Simulation summary

We ran optB86b-vdW on Ru3Zn (space group P-6m2) and found that its theoretical band gap Eg is 0.0 eV. We ran Stillinger-Weber (force field) on Cd4SSe2Te (space group P3m1) and found that its compression modulus is 51 GPa. When TiIr3 (space group P63/mmc) is calculated with GGA-PBEsol, the density of electronic states g(E) within roughly 0.2 eV on either side of the Fermi level is 0.867 states/eV per atom, the Hill-averaged shear modulus GH is 173.8 GPa, the polycrystalline Young's modulus (Hill) is 441.5 GPa, the c11 is 574.7 GPa, the c12 is 189.0 GPa and the c13 is 186.1 GPa. When AgPbBr3 (space group P1) is calculated with GGA-PBEsol, the mass per unit volume is 5.188 g/cc, the mean nearest-neighbour distance is 2.757 Å and the mean nearest-neighbour (NN) distance of lead for a coordination number of 6 is 3.018 Å. We ran HSE on LaAuZnSb2 (space group P3m1) (remark: without LO-TO splitting) and found that its highest optical phonon frequency at Γ is 178 cm-1. We ran HSE06+D3 on Ga2TeS (space group P63mc) (P = 4 GPa) and found that its lattice parameter a is 3.753 Å, its c-axis lattice parameter is 15.42 Å, its mass per unit volume is 5.281 g/cc, its mean nearest-neighbour distance is 2.429 Å, its minimum first-shell distance around S is 2.374 Å and its distance from S to its farthest first-shell neighbor is 2.374 Å. We ran M06-SX on Cs2H2FCl3 (space group Fmm2) and found that its theoretical direct band gap is 6.149 eV. When Zr2TiN (space group P63/mmc) is calculated with r2SCAN+D3(BJ)-ATM, the mean atomic volume is 17 Å3/atom. When Ca4NAsTe (space group Cmcm) is calculated with r²SCAN, the ΔHf is -1.5 eV atom⁻¹. When PbZn4S2Se3 (space group R3m) (fixed HgZn4S2Se3 cell) is calculated with r2SCAN+rVV10, the theoretical direct band gap is 1.533 eV. When CaAg2SiSe4 (space group I222) is calculated with TM, the ΔHf is -0.7 eV atom⁻¹. When Pt2Mo-type MoNi2 (-4.5% equibiaxial strain in (001), other strain components zero) is calculated with GGA-PBEsol (remark: without LO-TO splitting), the highest optical phonon frequency at Γ is 322 cm-1. When KClF (space group I4/mmm) is calculated with HSE03, the highest Γ-point phonon frequency of the simulation cell is 490.4 cm-1. We ran r²SCAN on FePtNi10 (space group C2/m) (-2.4% strain along [010], no Poisson relaxation) and found that its min. optical phonon freq. at Γ (imag. as negative) is 111.1 cm-1. When Ta2VIr3Rh3Zn3 (space group Imm2) is calculated with vdW-DF2, the ΔHf is -0.5 eV atom⁻¹. We ran PET-MAD-S 1.6 (machine-learned potential) on ScMo5 (space group Cmmm) (remark: without LO-TO splitting) and found that its highest optical phonon frequency at Γ is 278 cm-1.